- Cs2CaI4 (space group I4/mmm): DFT (PBEsol) formation energy -1.77 eV atom⁻¹
- K2TaBiO6 (space group Fm-3m): DFT-LDA average electron effective mass 0.25 m_0
- TaZnGaMg (space group I-4m2): HISS C13 94.99 GPa, C33 158.8 GPa, C44 73.06 GPa, Poisson's ratio ν_H in the Hill approximation 0.278, polycrystalline P-wave velocity 4.723 km s⁻¹, isotropic aggregate V_S 2.620 km s⁻¹
- half-Heusler MgPtSb (space group F-43m), +1% biaxial strain in the (110) plane: hybrid DFT (HSE06) (remark: without LO-TO splitting) highest optical phonon frequency at Γ 239 cm⁻¹
- CaAl2S4 (calcium thioaluminate) (space group I422): DFT (PBEsol) volume 21.2 Å3/atom
- MgCd3O4 (space group P-43m): DFT-LDA (remark: without LO-TO splitting) highest optical phonon frequency at Γ 515 cm⁻¹
- Cd4Zn2SeS3Te2 (space group C2), ε_biax = -3% in the (001) plane: MACE-MPA-0 (machine-learned potential) volume 27.1 Å3/atom
- RbCN (space group Pmmn): DFT (r2SCAN) calculated bandgap 5.66 eV